Calculated properties

Q: What does r2SCAN+rVV10 give for a Zr atom (in Cl3Zr; bonded to 3 Cl, and to 3 O of the surface) of the adsorbed product of the step O-H* + ZrCl4 → O-ZrCl3* + HCl on hexagonal La2O3(0001) hydroxylated to 10.0 OH groups/nm² (coverage = 0.83/nm2) (remark: one of several forms of this termination; the surface is metastable, as it has a lower form; the product may have lower forms)?
A: The shortest Zr–Cl bond is 2.49 angstrom, the length of the longest zirconium–chlorine bond is 2.52 angstrom, the minimum Zr–O bond distance to the substrate is 1.94 angstrom, the distance from Zr to the farthest surface O atom bonded to it is 2.21 angstrom and the vertical offset Δz from the highest non-H atom of the pre-adsorption surface is 0.9 angstrom.

Q: What does r2SCAN+rVV10 give for a Zr atom (in Cl2Zr; bonded to 2 Cl, and to 2 O of the surface) of the adsorbed product of the step O-H* + O-ZrCl3* → (O)2ZrCl2* + HCl (earlier: ZrCl4 binds at O-H and loses Cl as HCl) on α-cristobalite SiO2(101) surface with 4.9 single silanol groups per nm² (coverage = 0.61/nm2) (remark: the product may have lower forms)?
A: The shortest Zr–Cl bond is 2.34 angstrom, the length of the longest zirconium–chlorine bond is 2.38 angstrom, the Zr(adsorbate)-O(surface) bond distance is 1.93 angstrom and the vertical offset Δz from the highest non-H atom of the pre-adsorption surface is 0.9 angstrom.